crystal & space group & observed & theory & remark & result \\
\hline
P2$_{1}$/c hafnium oxide (111) with a P6$_{3}$/mmc nickel antimonide (10$\bar{1}$1) overlayer & - & - & r2SCAN+rVV10 & - & shortest interatomic distance across the interface 1.89 Å; interface dipole potential step ΔV 0.226 eV \\
interface of sodium antimonate with BiSc$_{0.5}$Al$_{0.5}$O$_{3}$ on LaAl$_{0.5}$Sc$_{0.5}$O$_{3}$(001) & - & - & a dielectric-dependent hybrid+SOC & this method failed a lab check: barrier for electrons & conduction band offset (BiSc0.5Al0.5O3 relative to NaSbO3) 1.55 eV \\
P4/nmm lanthanum oxychloride (001) with a Fm$\bar{3}$m aluminum(100) overlayer & - & - & r2SCAN+rVV10 & this method failed a lab check: work of separation & separation work 0.244 J/m^2 \\
R$\bar{3}$ zinc hexafluorostannate (01$\bar{1}$2) with a P6$_{3}$/mmc Ta$_{2}$GaC(0001) overlayer & - & - & r2SCAN+rVV10 & this method failed a lab check: work of separation & separation work 2.26 J/m^2 \\
rock-salt CdO & - & density 8.15 g/cm³ (293 K, crystalline) & PBEsol & - & ρ 8.27 g/cm3; energy relative to competing phases -288 meV/atom; density of states at the Fermi level 0.05 per eV per atom \\
interface of In$_{0.125}$Ga$_{0.875}$As$_{0.625}$Sb$_{0.375}$ with In$_{0.375}$Ga$_{0.625}$As$_{0.5625}$Sb$_{0.4375}$ on InP(001) & - & - & HSE06+SOC & - & conduction band offset (In$_{0.375}$Ga$_{0.625}$As$_{0.5625}$Sb$_{0.4375}$ relative to In$_{0.125}$Ga$_{0.875}$As$_{0.625}$Sb$_{0.375}$) -0.0363 eV; valence band offset (In$_{0.125}$Ga$_{0.875}$As$_{0.625}$Sb$_{0.375}$ relative to In$_{0.375}$Ga$_{0.625}$As$_{0.5625}$Sb$_{0.4375}$) -0.137 eV; calculated band gap E$_{g}$ of In$_{0.125}$Ga$_{0.875}$As$_{0.625}$Sb$_{0.375}$ 0.596 eV; calculated band gap E$_{g}$ of In$_{0.375}$Ga$_{0.625}$As$_{0.5625}$Sb$_{0.4375}$ 0.423 eV \\
interface of Ga$_{0.5625}$In$_{0.4375}$P with ZnTe$_{0.75}$S$_{0.25}$ on GaAs$_{0.75}$Sb$_{0.25}$(110) & - & - & HSE06+SOC & - & valence band offset (Ga0.5625In0.4375P relative to ZnTe0.75S0.25) -0.272 eV; calculated band gap E$_{g}$ of Ga0.5625In0.4375P 1.56 eV; calculated band gap E$_{g}$ of ZnTe0.75S0.25 1.88 eV \\
Cmce LaOS(110) on R-3m LiRhO2(10-14) & - & - & r2SCAN+rVV10 with HSE06 band edges & - & valence band offset (LaOS relative to LiRhO$_{2}$) 0.945 eV; conduction band offset (LaOS relative to LiRhO$_{2}$) 0.0757 eV \\
epsilon-NiIn & - & - & r2SCAN & - & compression modulus 118 GPa \\
Pna2$_{1}$ zinc silicon nitride (010) with a Cmcm Pd$_{3}$S(001) overlayer & - & - & r2SCAN+rVV10 & this method failed a lab check: work of separation & separation work 1.57 J/m^2 \\
W$_{0.5}$Mo$_{0.5}$Se$_{2}$/HfSeS vdW heterojunction & - & - & r2SCAN+rVV10 with HSE06 band edges & - & conduction band offset (W0.5Mo0.5Se2 relative to HfSeS) 1.02 eV \\
Co1 Si2 V5 & P$\bar{4}$m2 & - & r2SCAN & - & compression modulus 218 GPa \\
interface of Al0.25In0.75As with In0.5625Al0.4375As0.75Sb0.25 on Al0.25In0.75As(001) & - & - & HSE06+SOC & - & conduction band offset (In0.5625Al0.4375As0.75Sb0.25 relative to Al0.25In0.75As) 0.301 eV; valence band offset (Al0.25In0.75As relative to In0.5625Al0.4375As0.75Sb0.25) -0.185 eV; calculated band gap E$_{g}$ of Al0.25In0.75As 0.851 eV; calculated band gap E$_{g}$ of In$_{0.5625}$Al$_{0.4375}$As$_{0.75}$Sb$_{0.25}$ 0.967 eV \\
R-3m NaHF2(01-12) on P42/mnm SnO2(100) & - & - & r2SCAN+rVV10 with HSE06 band edges & - & valence band offset (NaHF$_{2}$ relative to SnO$_{2}$) -3.83 eV; conduction band offset (NaHF$_{2}$ relative to SnO$_{2}$) 2.73 eV \\
P6$_{3}$mc beryllium oxide (11$\bar{2}$0)/F$\bar{4}$3m cadmium telluride (110) heterojunction & - & - & r2SCAN+rVV10 with HSE06 band edges & - & valence band offset (BeO relative to CdTe) -3.21 eV; conduction band offset (BeO relative to CdTe) 5.10 eV \\
R$\bar{3}$m RbNdO$_{2}$(10$\bar{1}$4) with a Pnma yttrium fluoride (010) overlayer & - & - & r2SCAN+rVV10 & - & separation work 0.622 J/m^2; shortest interatomic distance across the interface 2.08 Å; interface dipole potential step ΔV 1.84 eV \\